According to r²SCAN+rVV10, La2BiO2 (Cmce, #64) has a volume of 23.5 Å^3/atom.